PBEsol gives a sheet of HfSnS3Se an enthalpy of mixing from the two-dimensional end members Sn₂S₃Se and Hf₂S₃Se of the same structure type of 59.53 meV per atom.